Computed values

Li4PbPtO6 (C2) | r2SCAN shifted to the HSE06 gap | threshold energy for direct absorption of 1 per micrometer: 3.58 eV | calculated E_onset − Eg: 0.47 eV | threshold energy for direct absorption of 10 per micrometer: 3.83 eV | direct absorption coefficient at 589 nm: 0.00 per μm | maximum theoretical PV efficiency for a 0.5-micrometer-thick absorber (direct absorption only): 0.9 %
CoVO4 (C2/m) | r2SCAN+U | calculated change in the smallest direct energy gap per unit volumetric strain: 0.21 eV | bulk modulus of elasticity: 183 GPa